{"formula": "Mn3MoO6", "sg": "R-3", "xc": "HSE06 hybrid DFT", "calculated band-gap energy [eV]": 1.6}
{"formula": "antifluorite lithium selenide", "sg": "Fm-3m", "case": "start: r²SCAN", "xc": "GW (G0W0@r2SCAN)", "calculated band-gap energy [eV]": 5.0}
{"formula": "KSbO2", "sg": "C2/c", "xc": "HSE06 hybrid DFT", "calculated band-gap energy [eV]": 2.8}
{"formula": "Ge3As4", "sg": "P-43m", "xc": "r2SCAN+rVV10", "calculated band-gap energy [eV]": 0.3}